cesium potassium molybdenum bromide Cs2KMoBr6 (space group Fm-3m), fixed Cs2KMoCl6 cell by r²SCAN => net magnetic moment μ 0.3 μB per atom
cobalt silver oxide Co3Ag3O4 (space group R-3m) by LDA (remark: not the ground state) => net magnetic moment μ 0.7 μB per atom